First-principles data

| formula | case | functional | remark | average binding energy per atom of the supported cluster, free-atom reference (positive = bound) [eV] |
|---|---|---|---|---|
| a 3-atom Nb cluster on hydroxylated α-Al2O3(0001), with 15.3 bridging OH per nm² | lowest form found, unreacted with the surface | PBEsol | the same calculation in r2SCAN+rVV10 missed its lab check; may include a change of the surface itself; rests on an intact structure that is metastable against reacting with the surface; the program warned about an electronic state | 4.13 |
| cluster of 2 Re atoms on the 2×1-reconstructed Si(100) surface with one H adsorbed on each dimer atom | lowest-energy configuration found, surface reaction allowed | HSE06+D3(BJ)//r2SCAN+rVV10 | the same calculation in r2SCAN+rVV10 missed its lab check; it reacts with the surface, and a lower structure may well be missing | 4.86 |
| a 4-atom Sn cluster on bare wurtzite ZnO(10-10) | lowest form found, unreacted with the surface | PBEsol | the same calculation in r2SCAN+rVV10 missed its lab check; the program warned about an electronic state | 3.32 |
| Sb_2 cluster on H-terminated 4H-SiC(0001) (one H per top-layer Si atom) | best structure from the search, no reaction with the substrate | r2SCAN+rVV10 | this method missed its lab check | 1.52 |
| Ni_5/1T-PtSe2 (monolayer) | best structure from the search, no reaction with the substrate | rev-vdW-DF2 | the same calculation in r2SCAN+rVV10 missed its lab check; rests on an intact structure that is metastable against reacting with the surface; the program warned about an electronic state; the flat form isn't level | 3.28 |